Calculated properties

crystal, system, method, remark, "log10 relative uptake rate (H-terminated Si vs. SiO2, 150 °C)"
Si(100)-(2×1) with H-Si-Si-H dimers versus OH-terminated amorphous SiO2 (4.1 groups/nm²), "initial uptake of tricarbonyl(trimethylenemethane)ruthenium with no inhibitor, P_prec = 10 Pa", transition-state theory on optB88-vdW//r²SCAN+rVV10 (no better than guessing on published processes), "r2SCAN+rVV10 missed its lab check on sticking probabilities; first steps on ideal surfaces, not a film's selectivity; one patch of a glass that a learned potential made; the reference surface relaxed to a lower form; the slab has a lower form; this approach missed its lab check on selectivity; uptake on H-terminated Si is rough", -11.8